Calculated properties

Within transition-state theory on HSE06-D3(BJ)//r2SCAN+rVV10 with a ωB97M-V cluster correction, the reaction Zn-O-H* + ZrCl4 → Zn-O-ZrCl3* + HCl (next cycle's ligand exchange; following O-H* + ZnMe2 → O-ZnMe* + CH4 and then O-ZnMe* + H2O → O-Zn(OH)* + CH4; the grafted Zn is bonded to one O and one OH of the surface) on (101)-oriented alpha-cristobalite SiO₂ with a silanol number of 4.9 OH/nm2 (all single silanols) (A_cell = 1.63 nm²) (remark: r2SCAN+rVV10 missed its lab check on barriers; the products lie above the transition state) is found to have a log10 k for the surface reaction of the adsorbed reactant (k in s⁻¹, 100 °C) of -4.1, a log10 k for the surface reaction of the adsorbed reactant (k in s⁻¹, 200 °C) of -0.4, a log10 k for the surface reaction of the adsorbed reactant (k in s⁻¹, 300 °C) of 2.0 and a log10 k for the surface reaction of the adsorbed reactant (k in s⁻¹, 400 °C) of 3.7.

The reaction N-SiH2Me* + NH3 → N-SiHMe(NH2)* + H2 (co-reactant's ligand exchange; following N-H* + SiH3Me → N-SiH2Me* + H2; the grafted Si is bonded to one NH of the surface) on β-phase Si₃N₄(0001) at coverages of 6.0 NH₂ nm⁻² and 6.0 NH nm⁻² (A_cell = 1.50 nm²) was studied in transition-state theory on HSE06-D3(BJ)//r2SCAN+rVV10 with a CCSD(T) cluster correction (remark: r2SCAN+rVV10 missed its lab check on barriers), where its log10 k for the surface reaction of the adsorbed reactant (k in s⁻¹, 300 °C) equals -3.5 and its log10 k for the surface reaction of the adsorbed reactant (k in s⁻¹, 400 °C) equals -1.3.